Calculated properties

Crystal & Symmetry & Theory & Remark & E_mix (ref. HfZr2S6 and HfTi2S6, both C2/m) [meV per atom] \\
\hline
HfZrTiS6 & Cm, #8 & MS2 & doubtful: it includes the strain energy of another functional's geometry & 8.010 \\